DFT results

We ran r²SCAN+rVV10 on PdSSn in P213, no. 198 and found that its ΔE_f is -0.57 eV atom⁻¹. When CuIn2LiS4 in I-4, no. 82 is calculated with derived from HSE06 and from r²SCAN's bands fitted to HSE06's (with spin-orbit coupling), the computed E_g^SOC is 2.06 eV.